{"compound": "amorphous SiO₂ with a free OH surface concentration of 1.4 × 10¹⁴ cm⁻²", "system": "one impact of a neutral 5 eV Cl atom, incident along the normal, aimed at a point 0.1 Å from the highest Si atom, on a line that passes 1.28 Å from O at the top and 1.96 Å from H 0.1 Å above the top, slab at 0 K", "method": "r2SCAN molecular dynamics", "remark": "one trajectory, not a mean; a learned potential made the glass", "maximum depth d_max of Cl below the topmost host atom (negative above it) [Å]": -0.78, "minimum projectile–H separation during the impact [Å]": 2.19, "minimum projectile–O separation during the impact [Å]": 1.94, "minimum projectile–Si separation during the impact [Å]": 1.90}
{"compound": "Si(100)-(2×1), with one Br on each dimer atom", "system": "one impact of a neutral 5 eV Cl atom, incident along the normal, aimed at a point 0.1 Å from the highest Si atom, on a line that passes 0.77 Å from Br 2.1 Å above the top and 0.10 Å from Si at the top, slab at 0 K", "method": "r2SCAN molecular dynamics", "remark": "one trajectory, not a mean", "maximum depth d_max of Cl below the topmost host atom (negative above it) [Å]": -3.56, "minimum projectile–Br separation during the impact [Å]": 1.85, "max. recoil energy (target Si atoms) [eV]": 0.24, "max. recoil energy (target Br atoms) [eV]": 2.82}